Simulation summary

At the r2SCAN+rVV10 level, the (100) surface of CaSnSiO5 (C2/c) shows an ionization energy of 6.72 eV.